DFT results

[r²SCAN] Sc2GaAlO6 (space group R3, no. 146) (remark: doubtful: it includes the strain energy of another functional's geometry): formation energy per atom = -3.21 eV/atom
[PET-OMat-S (machine-learned potential)] MoRu (space group P-6m2, no. 187): atomic volume = 14.7 Å³/atom
[PET-OMAD-S+D3(BJ) (machine-learned potential)] ordered MoS0.5Se1.5, isolated sheet, biaxial strain ε∥ = -1.5%: E(ε) − E(0) = 6.327 meV atom⁻¹, mean in-plane stress (σxx + σyy)/2 (negative in compression) = -2.360 N/m
[GGA-PBEsol] Ta3SbO10 (space group Pmm2, no. 25), +2.4% strain along [001], no Poisson relaxation: hole conductivity effective mass (directional harmonic mean) = 2.201 m_e, E(ε) − E(0) = 8.672 meV atom⁻¹, uniaxial stress σ (positive in tension) = 8.545 GPa
[r²SCAN] FeVO4 (space group Cmcm), +1.5% shear strain between [001] and [010] (remark: not the ground state): magnetic moment = 0.83 Bohr magnetons per atom
[GGA-PBEsol] Ba2ScTaO6 (space group Pmm2, no. 25): formation energy per atom = -3.27 eV/atom
[SevenNet-l3i5 (machine-learned potential)] CoPtPdZn (space group Pmm2, no. 25): bulk modulus B = 138 GPa
[GGA-PBEsol] ordered In0.5Ga0.5P (space group P3m1, no. 156), (0001)-plane biaxial strain: -2.4%: E(ε) − E(0) = 13.76 meV atom⁻¹, average in-plane normal stress (+ tensile, − compressive) = -4.125 GPa
[GGA-PBEsol] Hf2ZrTiO8 (space group C222, no. 21): effective mass of electrons = 0.86 m_e
[GGA-PBEsol] RbTa2O5 (space group Cmmm): average DOS within approximately ±0.4 eV of the Fermi level = 0.174 states/eV per atom
[PW91] rocksalt lithium chloride, P = 3 GPa: calculated band gap = 6.83 eV [measured: LiCl (NaCl structure, Fm-3m) at ambient pressure: band gap 9.4 eV]
[GGA-PBEsol] MgPd (space group Pm-3m, no. 221), lattice parameters set to MgAu values: average DOS within approximately ±0.2 eV of the Fermi level = 0.476 states/eV per atom, mean carrier speed at the Fermi energy = 7.884 10⁵ m/s
[GGA-PBEsol] Ge3Si3N8 (space group Pm), -0.5% uniaxial strain along [001]: effective mass of electrons = 0.37 m_e
[GGA-PBEsol] In2GaAlO6 (space group P-6m2, no. 187), +2.4% uniaxial strain parallel to [0001]: lattice parameter a = 3.271 Å, c lattice constant = 12.27 Å, ρ_calc = 6.169 g/cm3, mean NN distance = 1.977 Å, smallest first-neighbour distance of gallium = 1.888 Å, largest Ga–ligand distance in the first coordination shell = 2.011 Å
[r²SCAN] WTa3Si2Ge2 (space group Pm, no. 6): average DOS within approximately ±0.2 eV of the Fermi level = 0.409 states/eV per atom
[GGA-PBEsol] PtAgNiAl (space group Pmmm, no. 47): formation energy per atom = -0.40 eV/atom